Computed values

1. Sn2Cd3SeTe4 [I4mm]: SevenNet-0 (machine-learned potential) E_form -0.34 eV atom⁻¹
2. NaSn2As2 [R-3m]: DFT-PBEsol E_form -0.25 eV atom⁻¹
3. BaZnSb2 [I4/mmm]: MACE-MPA-0 (machine-learned potential) E_form -0.61 eV atom⁻¹
4. RhCu7 [P2/m]: vdW-DF-C09 (remark: doubtful: it includes the strain energy of another functional's geometry) E_form 0.03 eV atom⁻¹
5. Pt10InPb [Pmmm]: DFT-r2SCAN E_form -0.15 eV atom⁻¹
6. BaPbSnO4 [Cmc2_1]: DFT-r2SCAN E_form -2.06 eV atom⁻¹
7. BaLaS2F [P4/nmm]: DFT-PBEsol E_form -2.65 eV atom⁻¹
8. Nb2Ta2S7Te [Pm]: r2SCAN+D3(BJ) E_form -1.18 eV atom⁻¹
9. LaLu5IrS2 [Amm2]: DFT-r2SCAN E_form -0.96 eV atom⁻¹
10. TaW6Cu [P4/mmm]: DFT-HSE06 E_form 0.23 eV atom⁻¹
11. In4Al2PAs5 [P3m1]: DFT (LDA) (remark: doubtful: it includes the strain energy of another functional's geometry) E_form -0.27 eV atom⁻¹
12. SnC2N2S2 [P-1]: LAK (remark: doubtful: it includes the strain energy of another functional's geometry) E_form 0.00 eV atom⁻¹
13. WCrNi6 [Pmm2]: PET-OMat-S (machine-learned potential) E_form -0.06 eV atom⁻¹
14. Ti3Ir [Fm-3m]: DFT-r2SCAN (remark: not the ground state) E_form -0.62 eV atom⁻¹
15. ZrGeO4 [Pmmm]: DFT-r2SCAN E_form -2.66 eV atom⁻¹
16. HgCd5Se3Te3 [Pm]: WC E_form -0.33 eV atom⁻¹